orthorhombic BeO₉Si₄ (space group Ccc2) by HSE06 -> computed minimum direct band gap 7.77 eV
orthorhombic O₇Pa₂Ra₂ (space group Imma) by HSE06 -> computed minimum direct band gap 5.09 eV